Computed values

crystal	space group	case	method	calculated band gap [eV]
Ir2NbZr2	Immm, no. 71	lattice parameters set to Zr2NbCo2 values	DFT-HSE06	0.0